When trigonal Zr4Si2CN [P-3m1] ((0001)-plane biaxial strain: -2.25%, cell clamped out of plane) is calculated with hybrid DFT (HSE06), the lowest optical phonon at the zone centre (negative if imaginary) is 93.73 cm⁻¹.